Simulation summary

r2SCAN meta-GGA predicts that the (201) surface of TlEuMo2O8 [P4/nnc] (ending in O (out of Mo2O2) over O, half a plane of Mo2O2, O, O, TlEu, O, O, O, Mo2O (out of Mo2O2) and O, from the bulk band edges) has an electron affinity of 7.29 eV.